First-principles data

Si₂Cl₆* on ScSi(010) (Sc/Si termination, cell with c < a < b) / r2SCAN+rVV10//rev-vdW-DF2 (remark: the same calculation in rev-vdW-DF2 missed its lab check on binding energies; some starts fell apart, so it may be short-lived) / free energy of adsorption with harmonic vibrational contributions at 200 °C and 10 Pa: -2.48 eV / free energy of adsorption with harmonic vibrational contributions at 300 °C and 10 Pa: -2.22 eV / free energy of adsorption with harmonic vibrational contributions at 400 °C and 10 Pa: -1.97 eV
NH(ads) on RuAl(110) with Al/Ru termination / optB88-vdW//rev-vdW-DF2 (remark: the same calculation in rev-vdW-DF2 missed its lab check) / formation energy (reference species: NH₃(g), H₂(g)): -0.60 eV
anatase TiO₂ (I4₁/amd, no. 141), Sc_Ti, M_tot = 0 μ_B at q = +1, M_tot = 1 μ_B at q = 0 / DFT-r2SCAN (remark: the same atoms are lower as another defect; the spin is unsure; may be a broken-symmetry spin state; the carrier's state changes on the way, so the curve is extrapolated; the carrier changes its orbital on the way; from an extrapolated curve; such barriers missed their lab check, and real ones can be far lower) / classical electron-capture energy barrier from the crossing of the configuration-coordinate curves, initial charge +1: 0.58 eV / electron capture barrier from Marcus theory (initial charge state +1): 0.83 eV
aminated m-HfO₂(001) with 3.8 bridging NH₂/nm² and 3.8 bridging OH/nm², surface Hf atom (bonded to 5 O and N, and to O of the adsorbate; 1.3 Å below the adsorbate-free surface's top heavy atom) beside intact adsorbed H2O2, areal coverage of 0.95 per square nanometer / r2SCAN ΔSCF on r2SCAN+rVV10 geometries (remark: its lab check passed, but had no case like this; the surface is metastable, as it has a lower form; less sure for a transition metal in a compound) / Hf 4f7/2 relative binding energy (substrate line set to zero): -0.17 eV / ΔBE_initial(Hf 4f7/2) vs. substrate peak: -0.32 eV / final-state (screening) contribution to the Hf 4f7/2 binding energy shift from the substrate line: 0.15 eV
PtAl₂ (Fm-3m, no. 225), vacancy-mediated migration of rhodium, replacing aluminum, with an aluminum-site vacancy as its partner / DFT-r2SCAN / net atomic charge of Rh from Bader analysis, lowest-energy state: -1.31 e / μ(Rh) in the lowest-energy state: 0 μB / ground-state relaxation volume: -10.3 Å^3 / shortest Rh-Al distance in the lowest-energy state: 2.57 angstrom / shortest Rh-Pt distance in the lowest-energy state: 2.90 angstrom
Ti2AlC (P63/mmc), P migration by the interstitial mechanism, in the fastest direction, within the (001) plane, under 1 bar of P2, as if the solution stayed dilute and no compound formed / RPBE + harmonic transition-state theory on rescaled r2SCAN geometries and vibrations (remark: not checked against measurements; beyond the dilute limit, so only a formal value) / log10 P (permeability in atoms/m/s, T = 100 °C): 25.1 / log10 P (permeability in atoms/m/s, T = 400 °C): 21.8 / log10 P (permeability in atoms/m/s, T = 800 °C): 20.4
Br-modified (100) Si (2×1 reconstruction, starting termination of one H per dimer atom, 3.4 Br-for-H substitutions per nm²), recoil ejection of SiBr from the surface, SiBr with 3 Si-Si bonds to the surface given 19.03 eV of translational energy straight out along the normal, its Si starting 2.07 Å under the highest atom, single run in a 1.18 nm² cell at 0 K / r2SCAN molecular dynamics / kinetic energy of the SiBr centre-of-mass motion normal to the surface after 9.03 fs: 18.06 eV / kinetic energy of the SiBr centre-of-mass motion normal to the surface after 18.41 fs: 15.94 eV / kinetic energy of the SiBr centre-of-mass motion normal to the surface after 28.05 fs: 13.73 eV / kinetic energy of the SiBr centre-of-mass motion normal to the surface after 38.02 fs: 12.37 eV / kinetic energy of the SiBr centre-of-mass motion normal to the surface after 50.13 fs: 11.22 eV / kinetic energy of the SiBr centre-of-mass motion normal to the surface after 60.99 fs: 10.41 eV
Ru(0001) covered by a quarter monolayer of hcp-hollow O in a (2×2) structure, gain peak (mostly the symmetric C-H stretch of CH3 bonded to O) in the infrared difference spectrum (after less before, reacting groups only, field normal to the surface, 20 cm-1 line width) of the step MeOH → OMe* + H* (MeOH dissociates at a bond to H), lateral cell size 1.0 nm² / r2SCAN+rVV10 (remark: such values missed their lab check in r2SCAN+rVV10; the product may have lower forms) / harmonic normal-mode frequency: 3007 cm^-1
reaction Ta(cyclo[CCHCHCHCH])(Cp)* → Ta(Cp)* + cyclo[CCHCHCHCH]* on N-terminated ε-TaN(10-11) / harmonic transition-state theory on optB88-vdW//rev-vdW-DF2 (remark: the same calculation in rev-vdW-DF2 missed its lab check on barriers; a much lower path may exist) / log10 of the reverse reaction rate per site in s⁻¹ at unit coverages and 300 °C: 1.9
NH₂/NH-terminated β-Si₃N₄(0001) (6.0 NH₂ nm⁻², 6.0 NH nm⁻²), band of the Si-N stretch of NH2 bonded to Si (mixed with the motion of the slab's own bonds; the lower in wavenumber of 2 such; one mode per cell) at the reacting site after the step Ru(chd)(CO)3 → Ru(chd)(CO)2* + CO (chd = 1,3-cyclohexadiene), lateral cell size 1.5 nm² / r2SCAN+rVV10 (remark: such values missed their lab check in r2SCAN+rVV10; the product may have lower forms) / harmonic normal-mode frequency: 809 cm^-1 / harmonic freq. (deuterated, H → D): 776 cm^-1
BP (F-43m) with 6.25% of the B atoms replaced by C (2.7×10²¹ cm⁻³), neutral dopants in a periodic supercell, undoped r2SCAN lattice parameters, without SOC / HSE06 on r2SCAN geometries (remark: not checked against measurements) / dopant-induced shift of the lowest CBM sublevel: -0.271 eV / spectral weight of the lowest level of the split conduction band edge: 89 % / doping-induced shift of the second-lowest level of the split conduction band edge: 0.611 eV / spectral weight (split conduction band edge, 2nd-lowest level): 9 %
ligand-exchange pathway from BBr₃ + BCl₃ to BBr₂Cl + BBrCl₂ in the gas phase / ωB97X-D3(BJ) / reaction entropy change ΔS at 298 K and a pressure of 1 bar: 18.5 J/(mol K) / vibrational zero-point term in ΔrH: 0.1 kJ/mol
AlSb (F-43m, no. 216), C_Sb at the Al core of the 30° Shockley partial dislocation, Burgers vector 1/6⟨112⟩, line along ⟨110⟩, glide plane (111), core structure: glide set, with its core atoms paired along the line, one defect per 17.5 Å of line / HSE06 on r2SCAN geometries (remark: the same calculation in r2SCAN missed its lab check in Si; includes the potential of a charged line, which depends on the cell) / binding energy to the dislocation (positive = attractive) at a Fermi level 0.28 eV above the VBM: 1.13 eV / binding energy to the dislocation (positive = attractive) at a Fermi level 1.35 eV above the VBM: 0.32 eV
polar orthorhombic (Pca21) Hf0.75Zr0.25O2 with La on 6.25% of the cation sites and compensating vacancies on 1.56% of the O sites, stress-free, one quasi-random Hf23Zr7La2O63 cell, lowest unconstrained path found for polarization reversal in 32 formula units / HSE06 on r2SCAN+rVV10 geometries / theoretical energy band gap (at the transition state): 5.24 eV
wurtzite AlN doped with 33.3% Y on the cation sites, Al₃₂Y₁₆N₄₈ SQS (one configuration), (0001) film strained biaxially by -3%, homogeneous +P to -P or reverse switching through the layered hexagonal structure / r2SCAN+rVV10 (remark: this method missed its lab check; real films switch at far lower fields) / intrinsic Ec from the steepest slope of the path (forward): 46.9 MV/cm / backward intrinsic coercive field (maximum-slope estimate from the switching path): 48.9 MV/cm
P substituting for Co at the coincidence interface of Si-terminated CoSi2(111) with N-terminated wurtzite AlN(000-1), one solute atom per 1.10 nm², matched at 9:13 surface cells, rotated by 13.9°, AlN strained by 0.7% and 0.7% / DFT-r2SCAN (remark: not checked against measurements; an idealized interface, with no sites tried inside the AlN) / E_seg at the most stable segregation site, relative to a substitutional site in bulk CoSi₂ (negative if bound): -0.34 eV
substitutional Hf on one Al site 5.7 Å below the Al-terminated NiAl(100) surface / rev-vdW-DF2 (remark: this method missed its lab check on pure metals; the clean slab may be magnetic) / reaction energy ΔE for host + Hf(s) → Hf-substituted host + Al(s): 0.85 eV
OH-terminated α-cristobalite SiO₂(101) with 4.9 single Si-OH groups per nm², band of the O-H stretch of hydrogen-bonded OH bonded to Si (one mode per cell) at the reacting site after the step Hf-O-H* + Zr(NMe2)4 → Hf-O-Zr(NMe2)3* + HNMe2 (earlier: HfCl4 binds at O-H and loses Cl as HCl, then H2O replaces the grafted group's Cl with OH, releasing HCl (three times)), lateral cell size 1.6 nm² / r2SCAN+rVV10 (remark: such values missed their lab check in r2SCAN+rVV10; the product may have lower forms) / harmonic normal-mode frequency: 2009 cm^-1 / harmonic freq. (deuterated, H → D): 1503 cm^-1
hydrogen-occupied oxygen vacancy (one H) in a-In-Ga-Sn-O, metal atomic ratio In:Ga:Sn = 1:1:1, averaged over sites / HSE06 + transition-state theory with r2SCAN prefactors (remark: a learned potential made the glass; not checked against measurements; in r2SCAN it would probably ionise first at some sites) / log10 of the hop rate (s⁻¹) for the lowest-barrier jump of metal-bound H to form a hydroxyl, charge state +1, 100 °C: -2.4 / log10 of the hop rate (s⁻¹) for the lowest-barrier jump of metal-bound H to form a hydroxyl, charge state +1, 250 °C: 2.0 / log10 of the hop rate (s⁻¹) for the lowest-barrier jump of metal-bound H to form a hydroxyl, charge state +1, 400 °C: 4.5
dissociation step BOC(CF₃)(CHC(CF₃)(O))(a) → hfac(a) + B(a) at the (100) face of Rh, hfac: hexafluoroacetylacetonate / r2SCAN+rVV10//rev-vdW-DF2 (remark: not checked against measurements) / ΔEr (each adsorbed species calculated separately): 0.06 eV
amorphous Hf2Si2O5N2, reaction Hf-N + HCl → Hf-Cl + H-N of one molecule with one Hf-N bond, at one 2.01 Å bond picked for a low transition state, with the attacked Hf bonded to 3 O and 2 N, and the leaving N to 4 Hf at angles of 96°, 103° and 151° to the bond, in the product / r2SCAN+rVV10 (remark: a learned potential made the glass; other bonds change too; the molecule falls apart with no barrier; the attacked bond doesn't fully break) / net charge on the attacked Hf by Bader partitioning: 2.48 e / q_Bader(leaving N): -1.60 e / Bader charge on the Cl atom of the molecule: -0.73 e / Bader charge of the transferred hydrogen: 0.36 e
O atom in an interstitial position near the boundary between orthorhombic Hf₀.₅Zr₀.₅O₂(100) and amorphous Al₂O₃, 4.7 Å into the orthorhombic Hf0.5Zr0.5O2 from interface 2, bonded to 1 Hf + 2 Zr at charge 0, bonded to 2 Hf + 2 Zr at charge -2 / TASK (remark: one site in one model; shallow levels aren't counted; the defect moves or rebonds away from this site; its depth differs with its charge) / q_stable at EF = E_VBM of orthorhombic Hf₀.₅Zr₀.₅O₂: 0.00 e / favoured charge state with the Fermi level at the conduction band edge of orthorhombic Hf₀.₅Zr₀.₅O₂: -2 e
wurtzite AlN, Au_Al, M_tot = 1 μ_B at q = -1, M_tot = 0 μ_B at q = -2 / DFT-r2SCAN (remark: such values missed their lab check) / energy released on relaxing charge state -1 from the equilibrium geometry of charge state -2 to its own: 0.60 eV / electron–phonon coupling strength (Huang–Rhys factor) in charge state -1, from the geometry of charge state -2: 21 / effective vibrational quantum ħΩ at charge -1 along the generalized coordinate Q between charge states -1 and -2: 21 meV / energy released on relaxing charge state -2 from the equilibrium geometry of charge state -1 to its own: 0.69 eV / electron–phonon coupling strength (Huang–Rhys factor) in charge state -2, from the geometry of charge state -1: 27 / effective vibrational quantum ħΩ at charge -2 along the generalized coordinate Q between charge states -1 and -2: 19 meV
cubic Y₂O₃ (Ia-3, no. 206), Hᵢ-Hᵢ associate, +1 charge state, S = 1/2, symmetry close to C1 / PBEsol on HSE06 geometries (remark: this charge is never the stable one) / total spin-up minus spin-down population of the H atoms: 0.50 electrons / total spin-up minus spin-down population of the O atoms: 0.48 electrons / total spin-up minus spin-down population of the Y atoms: 0.02 electrons
beta-Ga2O3 (C2/m), Re on Ga's site, charge +1, spin 3/2, on the Ga site with 6 O at a mean 2.00 Å, about Cs symmetry, nucleus: Ga with 4 O at 1.83 to 1.86 Å, 3.39 Å from the atom with the most spin, mean of 2 alike / DD-PBE0 on HSE06 geometries / e²qQ/h for ⁶⁹Ga: 16.8 MHz / N↑ − N↓ in the atom's Voronoi cell: 0.006 electrons
Al,Ti-codoped t-Hf₀.₅Zr₀.₅O₂ (P42/nmc) with 6.25% Al and 3.12% Ti on the cation sublattice and 1.56% of O sites vacant for charge compensation, zero stress, one Zr₁₅Hf₁₄Al₂TiO₆₃ special quasirandom structure (SQS) / DFT-HSE06 (remark: not checked against measurements; the tetragonal cell is distorted, and is tetragonal only on average) / smallest pseudocubic lattice constant: 5.055 angstrom / middle pseudocubic lattice parameter: 5.062 angstrom / longest pseudocubic axis: 5.206 angstrom
Co substituting for Si at the (131) twin boundary in C54 TiSi₂, solute loading 1.37 atoms nm⁻², a the shortest axis, c the longest / DFT-PBEsol (remark: not checked against measurements) / segregation energy at the most favorable site relative to the corresponding bulk TiSi₂ site, negative if segregating: -1.48 eV
polar Pca2₁ phase of ZrO₂ with 6.25 cat.% Sc and Cl on 3.12% of anion sites, zero stress, one Zr₃₀Sc₂O₆₂Cl₂ special quasirandom structure (SQS) / r2SCAN+rVV10 (remark: not checked against measurements) / tr(ε∞)/3: 5.09
interstitial O defect in the near-interface region of an amorphous HfO₂/monolayer WS₂ stack, 0.1 Å into the monolayer WS2 from interface 1, bonded to 1 S at charge 0, bonded to 1 H + 1 Hf at charge -2 / TASK (remark: one site in one model; one charge is only metastable; the same calculation in HSE06 missed its lab check) / defect level (0/-1) above the valence band edge of monolayer WS₂: 1.92 eV
a-InGaO (In:Ga = 1:2), O atom (neighbours Ga at 1.85 Å (which has 4 O), Ga at 1.86 Å (4 O), In at 2.11 Å (5 O)), pristine, quenched model 8, 1 eV broadening, energies calibrated against the measured ZnO peak / LAK with a full core hole on r2SCAN geometries (remark: such values missed their lab check; a learned potential made the glass) / leading-edge position of the O K-edge XAS at σ_abs = 0.25 Mb: 532.81 eV / absorption-weighted mean photon energy ⟨E⟩ at the O K edge from 528 to 548 eV: 538.66 eV / O K-edge XAS peak position (1st of 4 peaks): 534.6 eV / position of the 2nd of 4 oxygen K-edge absorption peaks: 537.1 eV / O K-edge photoabsorption peak location (no. 3 of 4): 542.6 eV / O K-edge XAS peak position (4th of 4 peaks): 547.0 eV
polar orthorhombic (Pca21) Hf₀.₅Zr₀.₅O₂ with Zn on 6.25% of the cation sites and W on 6.25% of the cation sites, no applied stress, random alloy modelled by one Hf₁₄Zr₁₄Zn₂W₂O₆₄ SQS, single-domain, axis convention: 1 the longest axis, 3 parallel to P on the fluorite-referenced branch / r2SCAN+rVV10 (remark: not checked against measurements) / e33: -1.59 C/m2 / e31: -2.20 C/m2 / e32: -1.70 C/m2 / e15: -0.31 C/m2 / e24: 0.68 C/m2
clean silver (111) surface, ordered monolayer of the carboxylic acid C7H6O2 (R-COOH → RCOO* + ½ H2, R = phenyl), grafting density 3.47 molecules/nm², 1 per simulation cell / r2SCAN+rVV10 on rev-vdW-DF2 geometries (remark: this kind of calculation missed its lab check; such changes were mostly too negative) / ΔΦ: -0.56 eV